PdGa5 on 3C-SiC(001) / r2SCAN with HSE06 band edges (remark: this method failed its lab check) / Schottky barrier height for electrons 0.59 eV / Schottky barrier height for holes 1.64 eV
film of amorphous Al0.5Si0.5O1.27N0.32 on MoSe2 monolayer / r2SCAN with hybrid band edges (remark: a learned potential made the glass; this method failed its lab check) / CBO (Al0.5Si0.5O1.27N0.32 relative to MoSe2) 1.979 eV / VBO (barrier for holes) 3.114 eV
TiN(001)/Sc2O3(110) interface / r2SCAN+rVV10 with HSE06 band edges / Schottky barrier height for electrons 1.39 eV
Pd5B2 on diamond(001) / r2SCAN with HSE06 band edges (remark: this method failed its lab check) / Schottky barrier height for electrons 4.35 eV / Schottky barrier height for holes 0.94 eV
LuSi/Si(110) Schottky junction, with Pt segregation / r2SCAN with HSE06 band edges (remark: this method failed its lab check) / Schottky barrier height for electrons 0.61 eV / Schottky barrier height for holes 0.50 eV
Ni2In on CdZnTe2(110) / r2SCAN with HSE06 band edges (remark: this method failed its lab check) / Schottky barrier height for electrons 0.71 eV / Schottky barrier height for holes 0.77 eV
hexagonal TaB2(10-11) contact to tetragonal AgGaS2(101) / r2SCAN+rVV10 with HSE06 band edges (remark: this method failed a lab check: a barrier's change between two metals on one substrate) / Schottky barrier height for electrons 0.43 eV / Schottky barrier height for holes 1.84 eV
cubic TiIr3(110) contact to orthorhombic MgB7(001) / r2SCAN+rVV10 with HSE06 band edges (remark: this method failed a lab check: a barrier's change between two metals on one substrate) / Schottky barrier height for electrons 0.99 eV / Schottky barrier height for holes 1.16 eV